Computed values

Q: What does r2SCAN meta-GGA give for La10Ga3Sb3 (space group P-62m)?
A: The D(E_F) with spin-orbit interaction is 0.87 per eV per atom.

Q: What does r2SCAN shifted to the HSE06 gap give for PrPmV2O8 (space group I-4m2)?
A: The n(E ⊥ c) at 589 nm is 1.99 and the c-axis refractive index at 589 nm is 2.17.

Task: estimate the r2SCAN+U result for FrMnF4 (space group P4/n).
Answer: occupation n_3d per Mn atom 4.8, centroid of the occupied Mn 3d PDOS (E_VBM = 0) -3.51 eV, occupation n_2p per F atom 5.7 and centroid of the occupied F 2p PDOS (E_VBM = 0) -3.49 eV

Q: What does r2SCAN meta-GGA give for SrIr4In8 (space group I4/mmm)?
A: The mean net atomic charge of Sr from Bader analysis is 1.36 e, the mean net atomic charge of Ir from Bader analysis is -1.11 e and the mean net atomic charge of In from Bader analysis is 0.39 e.

Q: What does r2SCAN+U shifted to the HSE06 gap give for V5O12 (space group P1)?
A: The real part of the refractive index at 589 nm with the electric field 25° off the b axis is 2.65, the refractive index at 589 nm at 36° to the c axis is 2.77 and the refractive index at 589 nm for light polarized at 24° to a is 2.84.

Q: What does r2SCAN meta-GGA give for Ca2Mg12Au7 (space group P-6)?
A: The modulus of elasticity in shear is 18.9 GPa, the Young's modulus is 51.4 GPa, the Poisson's ratio (μ) is 0.36, the density ρ is 6.61 g/cm3, the bulk modulus is 61.8 GPa and the Ranganathan–Ostoja-Starzewski anisotropy index is 1.1.

Task: estimate the r2SCAN meta-GGA result for Ca2ZrPt4Ge3 (space group P-4m2).
Answer: average volume per atom 19.2 Å³/atom

Q: What does HSE06 hybrid DFT give for RbFePaO4 (space group Imma)?
A: The maximum absolute site-projected moment within Fe spheres is 3.42 μ_B.

Task: estimate the r2SCAN meta-GGA result for CaMg6Al (space group Amm2).
Answer: average volume per atom 23.8 Å³/atom

Q: What does HSE06 hybrid DFT give for Eu2VF8 (space group P-1)?
A: The computed direct band gap is 0.27 eV.

Q: What does r2SCAN meta-GGA give for BaCu2As4 (space group Fddd)?
A: The mean net atomic charge of Ba from Bader analysis is 1.42 e, the mean net atomic charge of Cu from Bader analysis is 0.15 e and the mean net atomic charge of As from Bader analysis is -0.43 e.

Q: What does r2SCAN+U give for TlGaNpBr6 (space group P4_2nm)?
A: The EFG tensor eigenvalue V_zz for Tl is 3.30 ×10²¹ V/m², the η of the EFG at Tl is 0.48, the EFG tensor eigenvalue V_zz for Ga is 2.12 ×10²¹ V/m², the η of the EFG at Ga is 0.56, the Ga NQCC (absolute value) is 8.76 MHz and the highest Ga NQR frequency is 4.60 MHz.

Q: What does HSE06 hybrid DFT give for BaNiGe (space group Pnma)?
A: The computed energy gap is 0.00 eV.

Q: What does r2SCAN+U give for ZnV3O(PO4)3 (space group P21)?
A: The valence band edge splitting ΔE_v between spin channels is 1.90 eV and the energy of the other spin channel's band edge above the conduction band minimum is 1.22 eV.

Q: What does r2SCAN+U give for MnFe7(PO4)8 (space group Pm)?
A: The bulk modulus K is 60 GPa.

Q: What does r2SCAN+rVV10 give for Sr8Sb5Te (space group I-4)?
A: The Sr 4d PDOS at E_F (states/eV/Sr atom) is 0.21, the Sb 5s PDOS at E_F (states/eV/Sb atom) is 0.004, the Sb 5p PDOS at E_F (states/eV/Sb atom) is 1.06, the Te 5s PDOS at E_F (states/eV/Te atom) is 0.004 and the Te 5p PDOS at E_F (states/eV/Te atom) is 0.12.

Q: What does r2SCAN meta-GGA give for FeCoP4 (space group P2/m)?
A: The occupation n_3d per Fe atom is 7.0, the DOS-weighted average of E − E_F over occupied Fe 3d states is -2.26 eV, the occupation n_3d per Co atom is 7.9, the DOS-weighted average of E − E_F over occupied Co 3d states is -2.82 eV, the occupation n_3p per P atom is 3.4 and the DOS-weighted average of E − E_F over occupied P 3p states is -4.53 eV.

Q: What does r2SCAN+rVV10 give for TeOF2 (space group P2_1)?
A: The E(VB) − E(VB−1) is 0.19 eV.

Q: What does r2SCAN meta-GGA give for Ca2Pd2Zn15 (space group R-3m)?
A: The imaginary dielectric function ε_2 (interband only) at 0.5 eV is 152, the imaginary dielectric function ε_2 (interband only) at 0.75 eV is 89, the imaginary dielectric function ε_2 (interband only) at 1 eV is 67, the imaginary dielectric function ε_2 (interband only) at 1.25 eV is 46, the imaginary dielectric function ε_2 (interband only) at 1.5 eV is 27 and the imaginary dielectric function ε_2 (interband only) at 2 eV is 15.

Task: estimate the r2SCAN meta-GGA result for RaSiN2 (space group Cmce).
Answer: electron density-of-states effective mass 0.31 mₑ, N_C (300 K) 4.4e+18 per cm³, energy separation between the two lowest conduction bands 0.54 eV, effective mass of holes 1.6 mₑ, hole DOS effective mass 4.8 mₑ and effective valence band density of states (300 K) 2.6e+20 per cm³

Q: What does r2SCAN meta-GGA give for V2RhIr5 (space group Amm2)?
A: The average volume per atom is 13.7 Å³/atom.

Q: What does r2SCAN meta-GGA give for Ni2Pd2Pt (space group Immm)?
A: The mean net atomic charge of Ni from Bader analysis is 0.38 e, the mean net atomic charge of Pd from Bader analysis is -0.14 e and the mean net atomic charge of Pt from Bader analysis is -0.47 e.

Q: What does r2SCAN meta-GGA give for Li3ZnGa (space group P2_1/m)?
A: The mean Bader basin volume V_Bader of Li is 3.8 Å3, the mean Bader basin volume V_Bader of Zn is 30.6 Å3 and the mean Bader basin volume V_Bader of Ga is 32.5 Å3.

Q: What does r2SCAN meta-GGA give for ScZr4Ru (space group C2/m)?
A: The R(450 nm) is 57 %, the R(550 nm) is 53 %, the R(633 nm) is 58 % and the R(650 nm) is 58 %.